Simulation summary

[HSE06] Cd3SnSe4 (No. 121): wavenumber of the lowest-lying optical phonon at the Brillouin zone centre (negative if imaginary) = 38.21 1/cm
[PET-OMAD-S (machine-learned potential)] In5AlSb5As (No. 156): isotropic shear modulus μ (Hill approximation) = 22.68 GPa, Young's modulus E in the Hill approximation = 58.37 GPa, elastic stiffness coefficient c11 = 80.59 GPa, elastic stiffness coefficient c12 = 30.41 GPa, elastic stiffness coefficient c13 = 25.77 GPa, elastic stiffness coefficient c33 = 85.71 GPa
[HISS] Ga2Se3 (No. 109): computed electronic band gap = 3.25 eV [lab value: Ga2Se3 (β, Cc): band gap = 2.04 eV (77 K, indirect, electroabsorption)]
[PBEsol] NaAlSe2 (No. 5), uniaxial [010] strain of -1.2%: strain-induced change in total energy = 0.317 meV/atom, applied uniaxial stress (σ > 0 for tension) = -0.232 GPa
[BEEF-vdW] 2H-TaS2, uniaxial [11-20] strain of -1.5%: wavenumber of the lowest-lying optical phonon at the Brillouin zone centre (negative if imaginary) = 12.17 1/cm
[PBEsol] Ga5P4Sb (R3m) (remark: without LO-TO splitting): highest-frequency Γ mode without LO–TO splitting = 368 1/cm
[HSE06] K3Hf2ZrTe6 (No. 8): formation enthalpy = -1.04 eV atom⁻¹
[PET-MAD-S 1.6 (machine-learned potential)] MgPtZn (No. 38): bulk modulus B0 = 113 GPa
[HSE06+D3(BJ)] Ta2O5 (No. 59) (remark: without LO-TO splitting): highest-frequency Γ mode without LO–TO splitting = 1035 1/cm
[TM] TlInSeI6 (No. 82): computed direct band gap = 1.323 eV
[PBEsol] Sc3Te2Se (No. 164), ε = -4.5% along [0001], all other strain components zero (remark: without LO-TO splitting): highest-frequency Γ mode without LO–TO splitting = 263 1/cm
[r2SCAN] Sr2PbO4-type Cd2SnO4, uniaxial [001] strain of +0.75%: longest center-to-vertex distance in the O coordination polyhedron = 2.444 Å, mean transverse strain ε_trans = -0.230 %
[r2SCAN+D3(BJ)] GeH (No. 166), in the unit cell of SiH: average nearest-neighbour interatomic distance = 1.526 Å, average first-shell bond length around the Ge site = 1.526 Å
[HSE06] BiSbS3 (P21/m): computed direct band gap = 1.605 eV
[M06-SX] wurtzite ZnS (No. 186): computed electronic band gap = 3.58 eV [lab value: band gap = 3.91 eV (2H, 2 K, gap at Gamma)]
[AM05] K4OI2 (No. 139): formation enthalpy = -1.48 eV atom⁻¹